Q: What does r2SCAN+rVV10 give for a polar Pca2_1 Hf0.5Zr0.5O2(001) slab between the (110) faces of two molybdenum electrodes shorted together (8 cation planes thick, ordered alloy, bcc Mo strained to fit the film, abrupt single-domain model, polarization counted from cubic fluorite, with W in place of all the outermost cations and 1 O added for each outermost cation at its top interface, polarized toward the top interface, at the interface that the polarization points away from) (remark: not checked against measurements)?
A: The areal density of contacts from the film's O to the electrode's Mo is 18.9 per nm², the shortest length of contacts from the film's O to the electrode's Mo is 2.07 Å, the mean length of contacts from the film's O to the electrode's Mo is 2.19 Å, the areal density of contacts from the film's Zr to the electrode's Mo is 13.9 per nm², the shortest length of contacts from the film's Zr to the electrode's Mo is 2.94 Å and the mean length of contacts from the film's Zr to the electrode's Mo is 3.41 Å.